First-principles data

[optB88-vdW//rev-vdW-DF2] the reaction SiH2N(C(CH3)(NCH3))(CH3)* → SiHN(C(CH3)(NCH3))(CH3)* + H* on Si-terminated CoSi2(111) (remark: the same calculation in rev-vdW-DF2 missed its lab check): activation barrier from the adsorbed reactant = 0.73 eV